Computed values

According to r2SCAN meta-GGA, the Sn2Ge3SiO12(111) surface [Cmm2] has a specific surface energy of 0.88 J m⁻².

At the r2SCAN meta-GGA level, Ta2Th2ON4S2 [I4/mmm] shows an enthalpy of formation of -2.06 eV/atom.

According to r2SCAN meta-GGA, GaFe7Ba8Si4O28 [P2] (element: O) has a mean screening shift of the O 1s core level of 1.70 eV.

At the r²SCAN+rVV10 level, Al2BiSbP2TeS8 [P1] shows a volume per atom of 28.6 Å^3/atom.

At the r2SCAN meta-GGA level, Ti3Lu4O12 [P-1] shows an enthalpy of formation of -3.63 eV/atom.

According to HSE06 hybrid DFT, Be3GeAs2Te2 [P-4m2] has a calculated bandgap energy of 1.25 eV.

At the derived from AMSET without the carriers' screening of phonons (r²SCAN's bands fitted to HSE06's, with spin-orbit coupling), and from the phonons' Boltzmann equation (r²SCAN+rVV10) level, alpha-SnS (temperature: 300) shows a figure of merit zT at room temperature and optimal hole doping, with κl from first principles of 0.09.

At the a thermal average over PBEsol's bands (fitted to HSE06's, with spin-orbit coupling) level, MgCdSi2As2P2 [P1] (carriers: holes) shows a hole conductivity effective mass (HSE06 bands) of 0.463 m0.

At the HSE06 hybrid DFT level, Sc2BeSe4 [Pnma] shows a calculated minimum direct band gap of 2.23 eV.

According to r2SCAN meta-GGA, the pseudowollastonite-type SrGeO3(10-1) surface [C2/c] has an ionisation energy of 6.63 eV.

At the HSE06 hybrid DFT level, MoGeAs [Pnma] shows a net spin moment of 0.00 Bohr magnetons per atom.

According to r²SCAN, from the Fermi surface, Ni3Ga4 [Ia-3d] has a ⟨ωp⟩ of 3.22 eV.

According to r2SCAN meta-GGA, Sn4Cu6Si6P12S [I-43m] has an incompressibility of 81 GPa.

At the perturbation theory (r²SCAN) level, CeLa2CaN4 [C2/m] (temperature: 600, bands: hse06, carriers: electrons, doping: 19) shows an AMSET input high-frequency relative permittivity of 9.0.

According to r²SCANh, NdGeTaO6 [P312] has an enthalpy of formation of -2.90 eV/atom.

According to HSE06 hybrid DFT, Tm3YO6 [Ia-3] has a volume per atom of 14.2 Å^3/atom.